DFT results

## shorted capacitor of polar (Pca21) Hf0.5Zr0.5O2 (001) on Ti-ended TiN(111) and under Pd(111), 8 cation planes thick, ordered alloy, rock-salt TiN and fcc Pd strained to fit the film, abrupt single-domain model, polarization counted from cubic fluorite, polarized toward the top interface
LDA on r²SCAN+rVV10 geometries results
remark: not checked against measurements; the top electrode is strained by up to 5.4%
out-of-plane internal field E_int in the film (positive if parallel to the polarization): 11.7 MV/cm

## CuAl2 in I4/mcm, free-standing 0.8 nm thick (100) film, 8 atomic layers, both faces Al-terminated and cut 1.09 Å above the next Al layer, with 3.5 Cl atoms/nm² adsorbed in an ordered layer on the top face, 300 K, current along [010]
RPBE on rescaled r²SCAN geometries results
remark: not checked against measurements
ballistic-limit G/W: 8.18 G₀/nm
area-specific ballistic conductance G_bal/A: 0.778 ×10¹⁵ S/m²
Sharvin conductance per unit area relative to the bulk value: 0.825
(σ/τ)/(σ/τ)_bulk at equal constant τ: 0.676
ballistic conductance relative to the clean film along the same crystal direction: 1.06

## decomposition of CH2N* to HCN* + H* on Ru/Si-terminated RuSi(110) in the CsCl structure type, preloaded with 14.4 Si/nm², 0.97 nm² of surface per periodic cell
optB88-vdW//rev-vdW-DF2 results
remark: the same calculation in rev-vdW-DF2 missed its lab check on clean surfaces' barriers
energy barrier for the surface reaction from the adsorbed initial state: 1.89 eV
ΔEa,app (covered − clean), with gas-phase reference states: -0.18 eV

## dimerized Si(100) slab (2×1 reconstruction, one terminal H per dimer atom), band of the C-C stretch of CH3 bonded to C (mixed with the rock of CH3 bonded to C; the 3rd highest in wavenumber of 3 such; 4 modes per cell) at the reacting site after the step Si-H* + Hf(NEt2)4 → Si-Hf(NEt2)3* + HNEt2, cell covering 1.2 square nanometres
rev-vdW-DF2 results
remark: the product may have lower forms
average interatomic distance in the bonds that stretch: 1.527 Å

## amorphous ternary oxide containing gallium and zinc in a mole ratio of 2 to 1, Zn atom (with a share of the trapped electrons; neighbours O at 2.04, 2.05 and 2.07 Å; nearest metal Ga at 2.42 Å; 5.19 Å from the defect) at interstitial H (charge -1; as a hydroxyl; nearest metals Ga at 2.4 Å, Ga at 2.6 Å, Ga at 2.8 Å, Ga at 2.9 Å and Ga at 3.1 Å)
r2SCAN results
remark: such values missed their lab check; a learned potential made the glass; metals trap two of the electrons
⁶⁷Zn quadrupole coupling C_Q (eQV_zz/h): 15.2 MHz
quadrupole asymmetry parameter η: 0.69

## a shorted capacitor of polar (Pca21) Hf0.5Zr0.5O2 (111) between Rh(111) electrodes, 6 cation planes thick, ordered alloy, fcc Rh strained to fit the film, abrupt single-domain model, polarization counted from cubic fluorite, with 1/2 O removed and 1/2 N added for each outermost cation at its top interface, polarized away from the top interface
PBEsol on r²SCAN+rVV10 geometries results
remark: not checked against measurements
out-of-plane internal field E_int in the film (positive if parallel to the polarization): 1.9 MV/cm

## tungsten monocarbide in P-6m2, free-standing (10-10) slab, 3.03 nm thick,, C-terminated upper face, dissimilar lower face, 24 atomic layers, I ∥ [0001] at 300 K
PBEsol + non-self-consistent spin-orbit coupling on rescaled r²SCAN geometries results
remark: not checked against measurements; functionals differ widely on its moments
ballistic-limit G/W: 14.7 G₀/nm
area-specific ballistic conductance G_bal/A: 0.378 ×10¹⁵ S/m²
Sharvin conductance per unit area relative to the bulk value: 1.58
(σ/τ)/(σ/τ)_bulk at equal constant τ: 1.32

## Pca2_1 Hf0.5Zr0.5O2 (001) slab in vacuum (6 cation layers), polar axis c, Hf and Zr in alternate planes, 1×2 cell, with 2 × (OH⁻ added on the positive face and H⁺ added on the negative face), doped with 1 Y for Hf and 1 interstitial H per 53 Å² cell, dopants in the outermost cation layer at the polarization's positive face
r²SCAN on r²SCAN+rVV10 geometries results
remark: not checked against measurements; includes a lasting rearrangement of the host; sensitive to the arrangement of H
vacuum-level offset of the doped film minus that of the undoped film (positively polarized surface relative to negatively polarized surface): -0.52 eV

## CH3CH2OH* → CH3CH2O* + H* on Ir(111) precovered with 2.9 PF3/nm², 1.03 nm² of surface per periodic cell
harmonic transition-state theory on r²SCAN+rVV10//rev-vdW-DF2 results
remark: the same calculation in rev-vdW-DF2 missed its lab check on clean surfaces' barriers; any barrier to entering the layer is left out
log10 γ (reaction probability per gas-phase collision with the surface, no blocking by the layer, 300 °C): -0.6

## an As vacancy with added 2 H near the interface of Al2O3 on Ga-terminated GaAs(001), 1.7 Å into the GaAs from interface 1, the upper cation-terminated (001) face of GaAs against Al2O3
r2SCAN results
remark: one site in one model; one charge is only metastable; the same calculation in HSE06 missed its lab check
(-2/-3) charge transition level above the VBM of GaAs: 1.17 eV

## interstitial C at the asymmetric 35.4° grain boundary (1 -4 1)/(-11 -4 5) (Σ27) in bcc W, site ranked 55 of 77 from the most stable by a learned potential, 0.78 solute atoms per nm²
r2SCAN results
remark: may depend on the cell's size
closest C-W approach: 2.03 Å
QTAIM (Bader) atomic charge of the C solute: -1.63 e
Voronoi cell volume of the C solute: 10.4 Å^3

## Ga-doped monoclinic ZrO2 (P21/c) with Ga on 6.25% of cation sites and charge-compensating vacancies on 1.56% of O sites, Zr30Ga2O63 SQS supercell, one configuration, matched to the polar phase's (001) plane at +1% biaxial strain, own lowest-energy orientation
LDA results
remark: not checked against measurements
energy relative to the polar orthorhombic Pca2_1 film: -30.0 meV per formula unit